First-principles data

When the asymmetric 56° grain boundary (1 0 2)/(-4 3 -2) in MnP-type NiSi is calculated with RPBE (remark: not checked against measurements; a lower structure may exist), the excess energy of the grain boundary per unit area is 1.01 J m-2.

We ran optB86b-vdW on a 5-layer stack of BN in Ab Ca Ab Ba Ac stacking (sites labeled bottom to top, uppercase for anions and lowercase for cations) (remark: not checked against measurements) and found that its interlayer spacing between layers 1 and 2 from the bottom (nearest atomic planes) is 3.255 Å, its interlayer spacing between layers 2 and 3 from the bottom (nearest atomic planes) is 3.248 Å, its interlayer spacing between layers 3 and 4 from the bottom (nearest atomic planes) is 3.263 Å and its interlayer spacing between layers 4 and 5 from the bottom (nearest atomic planes) is 3.255 Å.

When the S–Tl pair (neutral atoms, isolated) (lowest-energy state found, with respect to the isolated atoms) is calculated with scalar-relativistic CCSD(T) (remark: not checked against measurements; lacks spin-orbit coupling, which matters here), the energy relative to the separated atoms at R = 1.6 Å is 9.093 eV, the energy relative to the separated atoms at R = 1.8 Å is 1.634 eV, the energy relative to the separated atoms at R = 2 Å is -1.460 eV and the energy relative to the separated atoms at R = 2.2 Å is -2.530 eV.

When an O atom (bonded to 3 In and 1 Zn; 3.37 Å from the defect) at an O vacancy (charge +2; the missing O was bonded to 1 In, 1 Ga and 1 Zn; nearest metals Zn at 2.4 Å, In at 2.5 Å, Ga at 2.7 Å, Zn at 3.0 Å and In at 3.2 Å) in amorphous InGaZnO4 of low density (5.53 g/cm³) is calculated with DFT-r2SCAN (remark: such values missed their lab check; a learned potential made the glass), the NQCC C_Q for ¹⁷O is -1.81 MHz and the asymmetry parameter η of the electric field gradient tensor is 0.53.

We ran HISS on an As dangling bond (backed by one As, one Ga and one In) with added F near the interface of Al2O3 on As-terminated In0.5Ga0.5As(001) (1.3 Å into In0.5Ga0.5As from its As-terminated (001) underside, which forms interface 2 with Al2O3) (remark: one site in one model; the site was built around H, so may be tight; a lower structure may be missing; the passivant doesn't stay bonded at the defect; the defect moves or rebonds away from this site; not checked against measurements) and found that its Eb(F) at constant q = -1 (vs. free F atom, Eb > 0 means bound) is 4.09 eV, its binding energy relative to an isolated F atom with the Fermi level at midgap of In0.5Ga0.5As (positive = bound) is 4.09 eV and its binding energy relative to an isolated F atom with the Fermi level at the conduction band minimum of In0.5Ga0.5As (positive = bound) is 4.50 eV.

We ran rev-vdW-DF2//r2SCAN+rVV10 on the ligand transfer F* + SiCl2(CH3)2 → Cl* + SiFCl(CH3)2, which hands Cl to the added Zr atom (originally bonded to 6 F) on β-ZrF4(100) with one ZrF4 adunit (cell area 1.54 nm²) (remark: not checked against measurements) and found that its E_ads before reaction (negative = bound) is -0.53 eV, its overall reaction energy, separated reactants to separated products is 0.05 eV, its energy of reaction from the isolated reactants to the adsorbed products, without desorption is -0.68 eV, its E_des of the gaseous product is 0.73 eV and its E_rxn for the most stable form of the surface found, isolated reactants to isolated products is -0.13 eV.

We ran r2SCAN+rVV10 on the reaction Ga* + 3 F* + CO(g) → Ga vacancy + GaF3(CO)(g) at a top Ga atom (originally bonded to 3 F and 2 O) on fluorinated β-Ga2O3(010), with 11.6 F per nm² (1.37 nm² cell) (remark: not checked against measurements; the surface is metastable, as it has a lower form) and found that its overall reaction energy, normalized per atom removed is 4.36 eV.

We ran rev-vdW-DF2 on pseudomorphic vanadium on molybdenum (100) (remark: the same calculation in r2SCAN+rVV10 missed its lab check on wetting; the program warned about an electronic state) and found that its −E_ads per atom for the first monolayer, relative to free atoms (positive = bound) is 5.99 eV.